[DD-r2SCAN] α-quartz SiO2, P–vacancy complex (P_Si–Va_O), total magnetic moment 1 μB for q = +2 and 0 μB for q = +1, metastable configuration at q = +1: ΔQ (+2/+1) = 2.36 amu^½ Å, largest single-atom relaxation between charge states +2 and +1 = 0.31 Å
[r²SCAN] 4H-SiC [#186], Ag at the Si position (Ag_Si), Si_h site, net magnetic moment 1 μB at q = -2 and 0 μB at q = -3, not the lowest-energy form but a metastable one at q = -3: ΔQ (-2/-3) = 0.54 amu^½ Å, largest single-atom relaxation between charge states -2 and -3 = 0.04 Å
[HISS] beta-Si3N4, N self-interstitial (N_i), total magnetic moment 1 μB for q = 0 and 0 μB for q = -1, metastable configuration at q = 0: ΔQ (0/-1) = 2.28 amu^½ Å, largest single-atom relaxation between charge states 0 and -1 = 0.34 Å
[HISS] diamond cubic Si [Fd-3m], vacancy of Si next to interstitial Cl, net spin 0 μB at charge +1 and 1 μB at charge 0 (remark: may be a broken-symmetry spin state): ΔQ (+1/0) = 3.48 amu^½ Å, largest single-atom relaxation between charge states +1 and 0 = 0.49 Å
[DD-r2SCAN] wurtzite GaN, Mo at the Ga position (Mo_Ga), M_tot = 0 μ_B at q = +3, M_tot = 1 μ_B at q = +2: ΔQ (+3/+2) = 1.25 amu^½ Å, largest single-atom relaxation between charge states +3 and +2 = 0.07 Å
[HISS] monoclinic HfO2 [P21/c], N on O's site, on the O site with 3 Hf neighbours at a mean 2.08 Å, net spin 1 μB at charge +4 and 0 μB at charge +3, in a metastable form at charge +4 (remark: it has rearranged away from the named sites; one charge is never the lowest (negative U)): ΔQ (+4/+3) = 2.85 amu^½ Å, largest single-atom relaxation between charge states +4 and +3 = 0.16 Å
[r²SCAN] zinc-blende Si0.5Ge0.5, vacant Si site (Va_Si), ordered alloy, total magnetic moment 2 μB for q = 0 and 3 μB for q = -1, metastable configuration for q = 0 (remark: the spin is unsure): ΔQ (0/-1) = 1.45 amu^½ Å, largest single-atom relaxation between charge states 0 and -1 = 0.07 Å
[r²SCAN] InGaZnO4 [#10], S at the O position (S_O), with an ordered cation distribution, O site with local environment 2 Ga + 2 Zn, mean neighbour distance 2.03 Å, net spin moment 1 μB when the charge is +1 and 0 μB when it is 0, in a metastable geometry when it is 0 (remark: one charge is never the lowest (negative U)): ΔQ (+1/0) = 1.74 amu^½ Å, largest single-atom relaxation between charge states +1 and 0 = 0.08 Å
[HSE] O vacancy near the monoclinic-HfO2(001)/amorphous-SiO2 interface, at a depth of 0.6 Å in amorphous SiO2 from interface 2, with 1 Hf and 1 Si nearest neighbors (remark: one site in one model; not converged with the cell's size; this method missed its lab check; includes rebonding): ΔQ (+2/0) = 14.6 amu^½ Å